PrFe4As12 (space group Im-3) / DFT-r2SCAN / average QTAIM atomic volume of Pr 18.7 Å3 / average QTAIM atomic volume of Fe 11.2 Å3 / average QTAIM atomic volume of As 18.6 Å3
Mn$_4$O$_9$Ta$_2$ (space group Cc) / r²SCAN+U / average QTAIM atomic volume of Mn 10.2 Å3 / average QTAIM atomic volume of Ta 9.2 Å3 / average QTAIM atomic volume of O 12.9 Å3